Relaxed structures from a DFT study of CH3CC adsorbed on Al/Rh-terminated RhAl(110) precovered with 4.9 AlCl per nm²

They can include metastable forms and reference structures, such as a clean host or a free molecule. Learned potentials proposed many of the starting structures, and made any amorphous part.

A slab (Al37C3Cl5H3Rh32), relaxed in rev-vdW-DF2 with the first 32 atoms held:
80
Lattice="10.3569 0 0 -3.4523 9.7646 0 0 0 25" pbc="T T F"
Rh 0.863 1.221 6
Al 3.452 1.221 6
Rh 6.042 1.221 6
Al 8.631 1.221 6
Al 0 3.662 6
Rh 2.589 3.662 6
Al 5.178 3.662 6
Rh 7.768 3.662 6
Rh -0.863 6.103 6
Al 1.726 6.103 6
Rh 4.315 6.103 6
Al 6.905 6.103 6
Al -1.726 8.544 6
Rh 0.863 8.544 6
Al 3.452 8.544 6
Rh 6.042 8.544 6
Al 0 0 8.114
Rh 2.589 0 8.114
Al 5.178 0 8.114
Rh 7.768 0 8.114
Rh -0.863 2.441 8.114
Al 1.726 2.441 8.114
Rh 4.315 2.441 8.114
Al 6.905 2.441 8.114
Al -1.726 4.882 8.114
Rh 0.863 4.882 8.114
Al 3.452 4.882 8.114
Rh 6.042 4.882 8.114
Rh -2.589 7.324 8.114
Al 0 7.324 8.114
Rh 2.589 7.324 8.114
Al 5.179 7.324 8.114
Rh 0.845 1.21 10.185
Al 3.449 1.219 10.197
Rh 6.061 1.228 10.186
Al 8.631 1.223 10.223
Al 0.015 3.655 10.216
Rh 2.573 3.699 10.209
Al 5.189 3.689 10.229
Rh 4.275 6.134 10.248
Al 6.906 6.108 10.219
Al -1.748 8.508 10.244
Rh 0.881 8.505 10.214
Al 3.445 8.547 10.227
Rh 6.005 8.57 10.24
Rh 7.801 3.649 10.252
Rh -0.831 6.07 10.275
Al 1.728 6.106 10.268
Al 5.138 0.042 12.216
Al 1.764 2.4 12.217
Rh 2.611 0.013 12.279
Rh 4.287 2.418 12.278
Rh 6.046 4.972 12.3
Rh 7.653 7.288 12.327
Rh 7.719 0.059 12.412
Rh -0.797 2.374 12.397
Al 6.811 2.505 12.355
Al -1.606 4.789 12.4
Al 3.526 4.832 12.39
Al -0.088 7.377 12.383
Al 5.145 7.362 12.405
Al -3.374 9.717 12.391
Rh 0.92 4.857 12.507
Rh 2.594 7.37 12.537
C 7.647 5.596 13.749
Al 3.43 1.222 14.234
C 6.527 6.131 14.182
Al 8.601 1.296 14.353
Al 0.257 3.407 14.388
Al 1.711 6.119 14.398
Al 3.162 8.887 14.403
H 4.84 6.674 15.433
C 5.883 6.337 15.507
Cl 1.959 2.274 15.746
Cl 4.873 0.174 15.76
Cl 9.034 3.005 16.038
H 5.883 5.375 16.046
H 6.446 7.071 16.102
Cl 4.687 9.525 16.104
Cl 1.744 6.111 16.535

A slab (Al37C3Cl5H3Rh32), relaxed in rev-vdW-DF2 with the first 32 atoms held:
80
Lattice="10.3569 0 0 -3.4523 9.7646 0 0 0 25" pbc="T T F"
Rh 0.863 1.221 6
Al 3.452 1.221 6
Rh 6.042 1.221 6
Al 8.631 1.221 6
Al 0 3.662 6
Rh 2.589 3.662 6
Al 5.178 3.662 6
Rh 7.768 3.662 6
Rh -0.863 6.103 6
Al 1.726 6.103 6
Rh 4.315 6.103 6
Al 6.905 6.103 6
Al -1.726 8.544 6
Rh 0.863 8.544 6
Al 3.452 8.544 6
Rh 6.042 8.544 6
Al 0 0 8.114
Rh 2.589 0 8.114
Al 5.178 0 8.114
Rh 7.768 0 8.114
Rh -0.863 2.441 8.114
Al 1.726 2.441 8.114
Rh 4.315 2.441 8.114
Al 6.905 2.441 8.114
Al -1.726 4.882 8.114
Rh 0.863 4.882 8.114
Al 3.452 4.882 8.114
Rh 6.042 4.882 8.114
Rh -2.589 7.324 8.114
Al 0 7.324 8.114
Rh 2.589 7.324 8.114
Al 5.179 7.324 8.114
Rh 0.844 1.243 10.217
Al 3.451 1.219 10.225
Rh 6.043 1.203 10.207
Al 8.629 1.214 10.221
Al 0 3.662 10.222
Rh 2.592 3.66 10.208
Al 5.163 3.659 10.223
Rh 7.764 3.68 10.218
Rh -0.89 6.124 10.228
Al 1.736 6.124 10.244
Rh 4.347 6.089 10.245
Al 6.905 6.111 10.232
Al -1.724 8.548 10.23
Rh 0.857 8.548 10.211
Al 3.437 8.528 10.225
Rh 6.046 8.534 10.244
Al 6.925 2.429 12.21
Al 0.004 0.034 12.303
Rh 4.333 2.471 12.339
Rh 0.834 4.83 12.288
Al -1.73 4.897 12.323
Al 5.174 7.33 12.343
Rh 2.524 7.393 12.344
Rh -0.895 9.727 12.32
Al 5.095 0.05 12.443
Rh 7.724 0.025 12.41
Al 1.785 2.397 12.395
Rh 9.484 2.436 12.438
Al 3.367 4.906 12.368
Rh 6.027 4.892 12.447
Al 0.034 7.277 12.389
Rh 7.757 7.335 12.482
C 4.02 8.327 13.839
Al 5.372 3.36 14.279
Al 0.079 3.796 14.278
Al 8.526 1.263 14.388
Al 6.818 6.152 14.364
Al -1.658 8.725 14.354
C 3.351 7.525 14.562
H 2.924 5.754 15.654
Cl 6.838 2.263 15.771
C 2.898 6.849 15.771
Cl 9.743 0.218 15.866
H 1.846 7.114 15.975
Cl -0.864 8.376 16.292
Cl 0.008 4.009 16.38
Cl 6.506 5.983 16.457
H 3.522 7.133 16.633

A slab (Al37C3Cl5H3Rh32), relaxed in rev-vdW-DF2 with the first 32 atoms held:
80
Lattice="10.3569 0 0 -3.4523 9.7646 0 0 0 25" pbc="T T F"
Rh 0.863 1.221 6
Al 3.452 1.221 6
Rh 6.042 1.221 6
Al 8.631 1.221 6
Al 0 3.662 6
Rh 2.589 3.662 6
Al 5.178 3.662 6
Rh 7.768 3.662 6
Rh -0.863 6.103 6
Al 1.726 6.103 6
Rh 4.315 6.103 6
Al 6.905 6.103 6
Al -1.726 8.544 6
Rh 0.863 8.544 6
Al 3.452 8.544 6
Rh 6.042 8.544 6
Al 0 0 8.114
Rh 2.589 0 8.114
Al 5.178 0 8.114
Rh 7.768 0 8.114
Rh -0.863 2.441 8.114
Al 1.726 2.441 8.114
Rh 4.315 2.441 8.114
Al 6.905 2.441 8.114
Al -1.726 4.882 8.114
Rh 0.863 4.882 8.114
Al 3.452 4.882 8.114
Rh 6.042 4.882 8.114
Rh -2.589 7.324 8.114
Al 0 7.324 8.114
Rh 2.589 7.324 8.114
Al 5.179 7.324 8.114
Rh 0.9 1.195 10.24
Al 3.46 1.217 10.227
Rh 6.024 1.259 10.214
Al 8.653 1.256 10.244
Rh 2.63 3.631 10.249
Al -0.001 3.657 10.219
Al 1.716 6.076 10.229
Rh 4.332 6.066 10.209
Al 6.89 6.11 10.216
Al -1.726 8.542 10.223
Rh 0.844 8.537 10.186
Al 3.456 8.546 10.197
Rh 6.06 8.554 10.185
Al 5.177 3.658 10.268
Rh 7.736 3.694 10.275
Rh -0.896 6.115 10.252
Al 5.141 7.365 12.217
Al 1.767 9.723 12.216
Rh -0.747 2.476 12.327
Rh 0.859 4.792 12.301
Rh 2.618 7.347 12.278
Rh 4.294 9.751 12.279
Al 10.279 0.048 12.391
Al 1.76 2.402 12.405
Al 6.993 2.388 12.383
Al 3.378 4.932 12.391
Al 8.511 4.975 12.399
Al 0.094 7.26 12.355
Rh 7.703 7.391 12.397
Rh -0.814 9.706 12.412
Rh 4.311 2.395 12.537
Rh 5.985 4.908 12.506
C -0.743 4.169 13.749
C 0.378 3.636 14.183
Al 3.475 8.542 14.234
Al 3.744 0.877 14.403
Al 5.195 3.646 14.398
Al 6.649 6.358 14.389
Al -1.696 8.47 14.353
H 2.063 3.091 15.437
C 1.022 3.432 15.509
Cl 4.946 7.49 15.746
Cl 2.032 9.59 15.761
H 1.027 4.395 16.046
Cl -2.128 6.76 16.038
Cl 2.218 0.242 16.103
H 0.455 2.702 16.108
Cl 5.164 3.654 16.535

A slab (Al37C3Cl5H3Rh32), relaxed in rev-vdW-DF2 with the first 32 atoms held:
80
Lattice="10.3569 0 0 -3.4523 9.7646 0 0 0 25" pbc="T T F"
Rh 0.863 1.221 6
Al 3.452 1.221 6
Rh 6.042 1.221 6
Al 8.631 1.221 6
Al 0 3.662 6
Rh 2.589 3.662 6
Al 5.178 3.662 6
Rh 7.768 3.662 6
Rh -0.863 6.103 6
Al 1.726 6.103 6
Rh 4.315 6.103 6
Al 6.905 6.103 6
Al -1.726 8.544 6
Rh 0.863 8.544 6
Al 3.452 8.544 6
Rh 6.042 8.544 6
Al 0 0 8.114
Rh 2.589 0 8.114
Al 5.178 0 8.114
Rh 7.768 0 8.114
Rh -0.863 2.441 8.114
Al 1.726 2.441 8.114
Rh 4.315 2.441 8.114
Al 6.905 2.441 8.114
Al -1.726 4.882 8.114
Rh 0.863 4.882 8.114
Al 3.452 4.882 8.114
Rh 6.042 4.882 8.114
Rh -2.589 7.324 8.114
Al 0 7.324 8.114
Rh 2.589 7.324 8.114
Al 5.179 7.324 8.114
Al 3.448 1.218 10.222
Rh 6.035 1.225 10.193
Al 8.626 1.225 10.217
Al 0.007 3.656 10.235
Rh 2.565 3.675 10.224
Al 5.189 3.683 10.245
Rh 7.791 3.654 10.239
Rh -0.851 6.09 10.244
Al 1.732 6.101 10.219
Rh 4.317 6.1 10.203
Al 6.896 6.099 10.22
Al -1.737 8.535 10.246
Al 3.45 8.544 10.199
Rh 6.048 8.532 10.21
Rh 0.835 8.567 10.226
Rh 0.859 1.22 10.256
Rh 7.774 0.04 12.272
Rh 4.283 2.386 12.285
Al 1.718 2.457 12.343
Al 6.813 2.482 12.34
Al -1.677 4.869 12.3
Al 0.015 7.339 12.304
Rh 2.574 7.298 12.278
Al 6.882 9.756 12.323
Al 3.505 4.838 12.369
Rh 6.006 5.002 12.356
Al 5.091 7.395 12.423
Rh 7.731 7.369 12.396
Al 1.8 9.728 12.399
Rh 9.479 2.435 12.474
Rh 0.892 4.887 12.473
Rh -0.862 9.759 12.487
C 7.633 5.587 13.809
Al 8.47 1.057 14.292
Al 3.568 1.394 14.305
Al 1.857 6.284 14.294
Al -1.77 8.528 14.343
Al -0.198 3.801 14.372
C 6.538 5.442 14.475
C 5.82 5.418 15.748
H 5.034 6.191 15.773
H 5.311 4.451 15.89
Cl 8.336 0.671 16.354
Cl 3.532 1.695 16.389
Cl 2.116 6.568 16.363
Cl -1.857 8.137 16.403
Cl -0.389 3.931 16.46
H 6.515 5.594 16.584
